At the HSE06 level, V_O–V_Hf in hafnia (HfO₂) (Pca2₁) (remark: the host may rearrange around v_Hf–v_O(+2); a lower state of v_Hf–v_O(+2) may be missing; v_Hf(0) can rearrange into a lower defect; the host may rearrange around v_Hf(0); v_Hf can rearrange into a lower defect) shows a binding energy (positive if bound) for Fermi level at the host's own trapped hole's level of 1.53 eV.